Calculated properties

Q: What does PBEsol give for KSr2LaGe2Se2S6 (space group P21/m)?
A: The atomic volume is 25.8 Å³ per atom.

Task: estimate the r2SCAN+rVV10 result for As2In3Sb (space group Cmc2_1, no. 36).
Answer: atomic volume 30.1 Å³ per atom

Task: estimate the r2SCAN result for HgS4SiTl2 (space group I-42m, no. 121).
Answer: atomic volume 25.0 Å³ per atom

Task: estimate the r2SCAN result for Ca2GaLu3O12Si2 (space group I4_1/acd, no. 142).
Answer: atomic volume 12.2 Å³ per atom

Q: What does r2SCAN+rVV10 give for Ca2SnTe3 (space group P-3m1)?
A: The atomic volume is 32.2 Å³ per atom.

Q: What does HSEsol give for AuBi7Cl48K24 (space group P-1, no. 2)?
A: The atomic volume is 31.4 Å³ per atom.

Task: estimate the r2SCAN result for CaNi2Zn3 (space group P6/mmm, no. 191).
Answer: atomic volume 15.4 Å³ per atom

Q: What does r2SCAN give for tungsten digermanide (space group I4/mmm, no. 139)?
A: The atomic volume is 15.1 Å³ per atom.